First-principles data

r²SCAN+rVV10 gives a (010)-oriented surface of CoPtGeSi (No. 26) (18.1 Å film) (remark: doubtful: it includes the strain energy of another functional's geometry) a γ_surf of 2.18 J/m^2.
PBEsol gives a neutral Sr vacancy in scheelite SrWO4 (I41/a) (24-atom cell, from the pure elements) (remark: doubtful: it includes the strain energy of another functional's geometry) an energy of formation of 11.21 eV.
r²SCAN gives the neutral point defect V_Ag in B11 ZrAg (32-atom cell) an electronic density of states near the Fermi level (within about 0.4 eV) of 0.547 states/eV per atom.
rSCAN gives a freestanding sheet of ZnSnBr6 an electron affinity of 5.00 eV.